Within r²SCAN, Ba4Ag2Au (C2/m, no. 12) is found to have a bulk modulus B0 of 18 GPa. Ba2MnSi2O7 (P42/mnm, no. 136) was studied in HSE06, where its computed min. direct gap equals 4.55 eV. Within r²SCAN, ordered YGa1.5Al1.5 (Pmmm, no. 47) is found to have a resistivity × MFP, worst axis of 13.3 ×10⁻¹⁶ Ω m². LaMg8Sb6 (R-3) was studied in r2SCAN+rVV10, where its 5d-projected local density of states at the Fermi level per eV per lanthanum atom equals 0.90, its 4f-projected local density of states at the Fermi level per eV per lanthanum atom equals 0.024, its 5s-projected local density of states at the Fermi level per eV per antimony atom equals 0.008 and its 5p-projected local density of states at the Fermi level per eV per antimony atom equals 0.042.